DFT results

According to r2SCAN, Al$_{3}$PAs$_{2}$ in I$\bar{4}$m2 has an elastic tensor component C$_{13}$ of 59.65 GPa, an elastic tensor component C$_{33}$ of 123.7 GPa, an elastic tensor component C$_{44}$ of 61.13 GPa, a Voigt-Reuss-Hill Poisson ratio ν$_{VRH}$ of 0.256, a hardness (Vickers, empirical estimate) of 7.162 GPa and a polycrystalline longitudinal sound velocity of 6.630 km/s.
At the r2SCAN level, Ba2PdSe in R-3m shows an elastic tensor component C$_{13}$ of 24.88 GPa, an elastic tensor component C$_{33}$ of 54.78 GPa, an elastic tensor component C$_{44}$ of 23.17 GPa, a Voigt-Reuss-Hill Poisson ratio ν$_{VRH}$ of 0.273, a polycrystalline longitudinal sound velocity of 3.308 km/s and a polycrystalline transverse sound velocity of 1.850 km/s.
According to PBEsol, BaTiP2 in R-3m has an elastic tensor component C$_{13}$ of 60.04 GPa, an elastic tensor component C$_{33}$ of 150.1 GPa, an elastic tensor component C$_{44}$ of 59.91 GPa, a Voigt-Reuss-Hill Poisson ratio ν$_{VRH}$ of 0.277, a polycrystalline longitudinal sound velocity of 5.237 km/s and a polycrystalline transverse sound velocity of 2.907 km/s.
According to r2SCAN+D3(BJ), CdBi$_{2}$S$_{4}$ in R$\bar{3}$m has an elastic tensor component C$_{13}$ of 22.84 GPa, an elastic tensor component C$_{33}$ of 43.99 GPa, an elastic tensor component C$_{44}$ of 17.89 GPa and a Voigt-Reuss-Hill Poisson ratio ν$_{VRH}$ of 0.271.